Simulation summary

## bare TiN(100) versus amorphous SiO2 with 4.1 OH per nm², initial uptake of RuO4 after the inhibitor N,N-dimethylaniline (100 Pa; a layer with a one-molecule gap in each cell wherever it stays), precursor at 10 Pa
transition-state theory on optB88-vdW//r2SCAN+rVV10 (no better than guessing on published processes) results
remark: r2SCAN+rVV10 missed its lab check on sticking probabilities; first steps on ideal surfaces, not a film's selectivity; one patch of a glass that a learned potential made; the limits are for a further step that takes 1 s or no time; the slab has a lower form; this approach missed its lab check on selectivity
lower limit of log10 of the uptake rate on TiN(100) over that on SiO₂ at 150 °C: 10.1
lower limit of log10 of the uptake rate on TiN(100) over that on SiO₂ at 250 °C: 9.0
lower limit of log10 of the uptake rate on TiN(100) over that on SiO₂ at 350 °C: 8.2
upper bound on log10(r_TiN(100)/r_SiO₂) at 150 °C: 22.2
upper bound on log10(r_TiN(100)/r_SiO₂) at 250 °C: 21.1
upper bound on log10(r_TiN(100)/r_SiO₂) at 350 °C: 20.3